Crystal, Space group, System, Functional, Remark, Density of states within about 0.4 eV of the Fermi level [states/eV per atom]
ordered Ag2In0.5Ga0.5, No. 12, 2/2 SL, DFT-PBEsol, "doubtful: the k-mesh, or the interpolation on it, may be too coarse", 0.292